Calculated properties

Formula, Space group, Case, Theory, Remark, Electronic density of states near the Fermi level (within about 0.4 eV) [states/eV per atom]
Cd3SnS4, No. 123, "phosphorus-on-sulfur substitution (next to 5 Cd and 1 Sn), 1 out of 16", DFT-PBEsol, doubtful, 0.163